Computed values

- zinc-blende boron arsenide, interstitial hydrogen atom, net spin 1 μB at charge 0 and 0 μB at charge -1, in a metastable form at charge -1: r2SCAN (remark: such values missed their lab check) Franck–Condon relaxation energy in charge state 0 after a vertical transition from charge state -1 0.14 eV, Huang–Rhys factor S for relaxation in charge state 0 from the geometry of charge state -1 5.8, energy of the effective phonon mode at charge 0, 1D configuration coordinate for the 0/-1 transition 24 meV, Franck–Condon relaxation energy in charge state -1 after a vertical transition from charge state 0 0.10 eV, Huang–Rhys factor S for relaxation in charge state -1 from the geometry of charge state 0 5.4, energy of the effective phonon mode at charge -1, 1D configuration coordinate for the 0/-1 transition 19 meV
- (101) surface of α-cristobalite SiO2 with a single-silanol density of 4.9 nm⁻², C atom (in C2H6Al; bonded to 2 H, C and Al) of the adsorbed product of the step O-AlEt2* → O-AlHEt* + CH2=CH2 (earlier: AlEt3 monomer binds at O-H and loses Et as C2H6), coverage 0.61 per nm²: HSE06 ΔSCF on r2SCAN+rVV10 geometries (remark: not checked against measurements; the product may have lower forms) C 1s BE shift from C bound to 2 H, C and Al in gas-phase TEAl -0.48 eV
- perovskite-type BaTiO3 in which neodymium replaces 4 of the barium atoms and aluminum replaces 4 of the titanium atoms in 8 formula units, one quasi-random cell, stress-free, space group Cc: HSE06 on r2SCAN+rVV10 geometries (remark: not checked against measurements; 4f levels left out) calculated E_gap 3.83 eV
- monoclinic hafnium oxide, carbon atom occupying an oxygen lattice site paired with an indium atom occupying a hafnium lattice site, charge 0, spin 1/2, on the O site with 3 Hf at a mean 2.08 Å, about C1 symmetry, nucleus: O with 3 Hf at 2.13 to 2.18 Å and 1 In at 2.42 Å, 2.87 Å from the atom with the most spin: DD-PBE0 on HSE06 geometries isotropic hyperfine interaction with the oxygen-17 nucleus -5.29 MHz, ¹⁷O dipolar hyperfine coupling T (A∥ = a_iso + 2T) -2.72 MHz, atomic spin population (Voronoi partitioning) 0.018 electrons
- C on Si's site near the interface of SiO2 on 4H-SiC(11-20), 0.6 Å into the amorphous SiO2 from interface 2, at a site bonded to 1 C + 3 O: HSE06 (remark: one site in one model; shallow levels aren't counted; involves a charge that breaks a bond of the interface's own; its depth differs with its charge) favored charge state with the Fermi energy at the 4H-SiC VBM 2 e, stable defect charge in the n-type limit (EF = E_CBM) of 4H-SiC -2 e
- bilayer WSSe with the Se–Se interface (S–W–Se/Se–W–S) and AbA BcB stacking, under a vertical pressure of 8 GPa, sites lettered from the bottom, anions in capitals: rev-vdW-DF2 (remark: not checked against measurements) electrostatic potential jump from the vacuum below to the vacuum above -109.4 mV, rigid-layer shear (C) mode frequency 30.7 1/cm, rigid-layer breathing mode frequency 53.8 1/cm, valence band splitting at the K point (top two bands) 155 meV, ΔV (electrostatic potential averaged over atomic sites, top layer − bottom layer) -104.5 mV
- beta-gallium oxide (C2/m), osmium atom occupying a gallium lattice site, charge +1, spin 1, on the Ga site with 6 O at a mean 2.00 Å, about Cs symmetry, nucleus: Ga with 6 O at 1.92 to 2.09 Å, 3.11 Å from the atom with the most spin, mean of 2 alike: r2SCAN on HSE06 geometries (remark: the isotropic part lacks core polarization; in a test radical the isotropic part was over 25% off the all-electron value) isotropic hyperfine parameter a(⁶⁹Ga) -18.6 MHz, anisotropic part (A∥ − a_iso)/2 of the ⁶⁹Ga hyperfine interaction 0.42 MHz
- the reaction Cu(acac)2(g) + 3 Al(C2H5)3(g) → CuAl(s) + 2 Al(C2H5)2(acac)(g) + 5 C2H4(g) + 5/2 H2(g), acac: acetylacetonate: ωB97M(2) with measured sublimation enthalpies and rev-vdW-DF2's formation energy of the solid (remark: the same calculation in ωB97M-V missed its lab check) heat of reaction at 298 K (ΔH) -1.56 eV
- fluorinated Y2O3(111) surface of the bixbyite phase at a F coverage of 3.1 nm⁻², reaction Y* + 3 F* + 3 HNMe2(g) → Y vacancy + Y(NMe2)3(g) + 3 HF(g) at a top Y atom (originally bonded to 3 O and 3 F), 1.94 nm² cell: rev-vdW-DF2//r2SCAN+rVV10 (remark: r2SCAN+rVV10 missed its lab check on which materials etch) ΔE_rxn per atom removed (overall reaction) 12.10 eV
- clean Ir(111) surface, band of the symmetric Ir-C stretch of CH bonded to two C and Ir (one mode per cell) at the reacting site after the step RuCp2 → Ru(C5H5)* + C5H5*, 1.0 nm² cell: PBEsol (remark: the product may have lower forms) mean internuclear distance r of the bonds taking part in the stretch 2.178 Å
- gas-phase Sb(NCO)2⁺ production via e⁻ + Sb(NCO)3 → Sb(NCO)2⁺ + NCO + 2e⁻: CCSD(T)//ωB97X-D3(BJ) (remark: not checked against measurements) thermochemical threshold at 0 K 11.42 eV
- antipolar orthorhombic (Pbca) Hf0.5Zr0.5O2 with Sr on 3.12% of the cation sites, compensating vacancies on 1.56% of the O sites and uncompensated vacancies on 1.56% of the O sites, stress-free, one quasi-random Zr16Hf15SrO62 cell: LDA (remark: not checked against measurements) energy above the polar orthorhombic phase (Pca2_1) -15.6 meV per formula unit
- Ge (Fd-3m), Te on Ge's site at the Lomer edge dislocation, Burgers vector 1/2⟨110⟩, line along ⟨110⟩, glide plane (001), core structure: 5/7 ring, one defect per 16.1 Å of line: r2SCAN (remark: this method missed its lab check in Si; the clean dislocation would itself be charged; the crystal between the cell's cores is strongly sheared) defect–dislocation binding energy (>0 attractive), Fermi level 12% up the band gap, core charge +1, bulk charge +2 0.83 eV
- SiH2Cl* on Si-terminated NbSi2(10-12) precovered by CH3* at 7.8 nm⁻², 1.53 nm² cell: RPBE//rev-vdW-DF2 (remark: the same calculation in rev-vdW-DF2 missed its lab check on clean surfaces; the surface itself rearranges; the layer rearranges into a higher form than its reference, and a lower one may exist; may include a further rebuilding of the surface) ΔEf (vs. SiH4(g), HCl(g), H2(g)) -0.06 eV, ΔE_ads relative to the clean surface (positive = weaker adsorption) 0.96 eV
- reaction 3/2 Ti(N(CH3)2)2Cl2(g) + 5 Al(C2H5)3(g) → TiAl(s) + 3 Al(N(CH3)2)(C2H5)2(g) + Al(C2H5)2Cl(g) + 1/2 TiCl4(g) + 7/2 C2H4(g) + 7/2 C2H6(g): ωB97M(2) with measured sublimation enthalpies and rev-vdW-DF2's formation energy of the solid (remark: the same calculation in ωB97M-V missed its lab check) heat of reaction at 298 K (ΔH) 0.17 eV
- rutile tin dioxide (P4_2/mnm), aluminum atom occupying a tin lattice site paired with a fluorine atom occupying an oxygen lattice site, charge +1, spin 1/2, about Cs symmetry, nucleus: F with 2 Sn at 2.18 to 2.19 Å and 1 Al at 2.21 Å, part of the defect, 2.98 Å from the atom with the most spin: PBEsol on HSE06 geometries (remark: in a test radical the isotropic part was over 25% off the all-electron value) isotropic ¹⁹F hyperfine coupling constant -5.31 MHz, anisotropic hf coupling A_aniso of ¹⁹F (A∥ = A_iso + 2A_aniso) -0.38 MHz